{"compound": "4H-SiC", "space_group": "P63mc", "system": "Ni on Si's site, in its lowest form at each charge", "method": "DD-r²SCAN", "remark": "not checked against measurements", "relaxation volume (charge -1, Fermi level at the valence band top) [Å³]": 3.1, "relaxation volume (charge -1, Fermi level at the conduction band bottom) [Å³]": 2.6, "slope of the formation energy with tensile biaxial strain in the (001) plane (charge -1, Fermi level at the valence band top) [meV/%]": -46, "slope of the formation energy with tensile strain under uniaxial stress along [100] (charge -1, Fermi level at the valence band top) [meV/%]": -19}
{"compound": "wurtzite GaN", "space_group": "P63mc", "system": "O on N's site next to interstitial H, in its lowest form at each charge", "method": "HSE06", "remark": "the pair may not be bound; not checked against measurements", "transition level above the valence band top at a hydrostatic volume change of -1.5% (+2/0) [eV]": 2.087, "transition level above the valence band top at a hydrostatic volume change of +1.5% (+2/0) [eV]": 2.117, "transition level above the valence band top at -2% biaxial strain in the (001) plane (+2/0) [eV]": 1.992, "transition level above the valence band top at +2% biaxial strain in the (001) plane (+2/0) [eV]": 2.081, "transition level above the valence band top at -1% strain under uniaxial stress along [100] in the most favourable orientation (+2/0) [eV]": 2.048, "transition level above the valence band top at +1% strain under uniaxial stress along [100] in the most favourable orientation (+2/0) [eV]": 2.094}
{"compound": "Co (0001), bare", "system": "reaction MoCl5 → MoCl4* + Cl* at a full inhibitor layer of aniline (bound by aniline → C6H6N* + ½ H2; 2.0 per nm²), less one molecule per cell,, 1.47 nm² slab cell, gas phase at 10 Pa", "method": "transition-state theory on optB88-vdW//r²SCAN+rVV10", "remark": "not checked against measurements; an unconfirmed saddle; its electronic state is in doubt; the product can fall back, so it assumes a further step that takes 1 s; with estimated vibrations", "log10 of the net rate per site in s⁻¹, ignoring competing reactions (250 °C)": 3.4, "log10 of the net rate per site in s⁻¹, ignoring competing reactions (400 °C)": 2.7, "log10 of the net rate per site in s⁻¹, ignoring competing reactions (550 °C)": 2.2}
{"compound": "fluorine substituting for oxygen in amorphous indium zinc oxide with In:Zn = 1:5", "system": "mean over sites, E_F = E_CBM, vs. ½F2 and ½O2", "method": "DD-PBE0", "remark": "a learned potential made the glass; not checked against measurements; some of its traps are shallow in r2SCAN, and may ionise in a larger cell", "formation energy (charge -1) [eV]": 0.43}
{"compound": "SI(g) + e⁻ → S⁻(g) + I(g)", "method": "CCSD(T)//ωB97X-D3(BJ)", "remark": "not checked against measurements", "thermochemical threshold energy at 0 K [eV]": 0.07}
{"compound": "unsupported (001) nanosheet comprising 6 cationic layers of orthorhombic Pca21-HfO2", "system": "polar axis c, 1×2 cell, with 2 × (OH⁻ added on the positive face and H⁺ added on the negative face), doped with 1 Ta for Hf and 1 N for O per 52 Å² cell, dopants in the outermost cation layer at the polarization's negative face", "method": "r²SCAN+rVV10", "remark": "not checked against measurements; includes a lasting rearrangement of the host", "mean effective coordination number of Ta": 4.8, "mean bond length of Ta [Å]": 1.948, "mean Bader charge of Ta [e]": 2.85, "mean number of cations bound to NH2": 2, "mean bond length of NH2 [Å]": 2.30, "mean Bader charge of NH2 [e]": -0.62}
{"compound": "amorphous InGaZnO4 of low density (4.75 g/cm³)", "system": "Zn atom (bonded to 4 O at 1.92 to 2.01 Å), defect-free, quenched sample 1", "method": "r2SCAN", "remark": "such values missed their lab check; a learned potential made the glass", "quadrupole coupling C_Q of ⁶⁷Zn [MHz]": 18.5, "field-gradient asymmetry η": 0.74}
{"compound": "amorphous Al2O3 film surface with an areal OH density of 7.2/nm²", "system": "reaction [C5H7O2]* + HfCl4 → Cl* + [C5H7O2]HfCl3* at a full inhibitor layer of acetylacetone (enol) (bound by Hacac + OH* → C5H7O2* + H2O; 3.6 per nm²), A = 1.11 nm² per cell", "method": "optB88-vdW//r²SCAN+rVV10", "remark": "not checked against measurements; an unconfirmed saddle; one patch of a glass that a learned potential made; the slab has a lower form", "transition-state energy (relative to the separated reactants) [eV]": -0.33, "activation barrier (from the adsorbed state) [eV]": 1.37}
{"compound": "wurtzite aluminum nitride", "system": "gold-for-aluminum substitution, +1 charge state with 3 unpaired e⁻", "method": "r2SCAN", "displacement of Au from the lattice site [Å]": 0.01}
{"compound": "Mo (110), bare", "system": "reaction benzotriazole → C6H4N3* + H* (by C-H scission), 1.12 nm² slab cell, gas phase at 10 Pa", "method": "transition-state theory on r²SCAN+rVV10", "remark": "this method missed its lab check on sticking probabilities; assumes that the H is carried off; with estimated vibrations", "log10 of the net rate per site in s⁻¹, ignoring competing reactions (150 °C)": 4.3, "log10 of the net rate per site in s⁻¹, ignoring competing reactions (250 °C)": 4.3, "log10 of the net rate per site in s⁻¹, ignoring competing reactions (350 °C)": 4.3, "log10 of the net rate per site in s⁻¹, ignoring competing reactions (450 °C)": 4.3}
{"compound": "amorphous HfO2 with 6.7 OH per nm²", "system": "reaction O-H* + Hf(OtBu)4 → O-Hf(OtBu)3* + tBuOH (Hf(OtBu)4 = tetrakis(tert-butoxo)hafnium) at a full inhibitor layer of butanethiol (bound by BuSH + OH* → C4H9S* + H2O; 3.3 per nm²), 1.19 nm² cell", "method": "ωB97M-V//r²SCAN+rVV10", "remark": "not checked against measurements; a surface atom is drawn up, over an unknown barrier; an unconfirmed saddle; crowded by its periodic images; one patch of a glass that a learned potential made", "activation barrier (from the adsorbed state) [eV]": 1.49}
{"compound": "nitrogen substituting for oxygen in amorphous indium gallium zinc oxide (In:Ga:Zn = 2:2:1)", "system": "O site originally coordinated by Ga (1.86 Å) and two In (2.09, 2.23 Å), E_F at the CBM, referenced to ½N2 and ½O2", "method": "DD-PBE0", "remark": "a learned potential made the glass; not checked against measurements, and a related check on crystals missed; a single hole may be bound too weakly; one site in one model", "formation energy (charge 0) [eV]": 4.49}